Within PBE, trigonal Sc2GaN3 (space group P-3m1, trigonal) (remark: without LO-TO splitting) is found to have a highest optical phonon frequency at Γ of 632 cm⁻¹.
Zr2SiN3 (space group P-3m1) was studied in MACE-MPA-0 (machine-learned potential) (remark: without LO-TO splitting), where its highest optical phonon frequency at Γ equals 572 cm⁻¹.
Within PBE, orthorhombic In3Sn (space group Cmmm, orthorhombic) (+0.75% (010) biaxial strain) (remark: without LO-TO splitting) is found to have a highest optical phonon frequency at Γ of 103 cm⁻¹.
Within PET-MAD-S 1.6 (machine-learned potential), orthorhombic TaNbMoP3 (space group Amm2, orthorhombic) (remark: without LO-TO splitting) is found to have a highest optical phonon frequency at Γ of 412 cm⁻¹.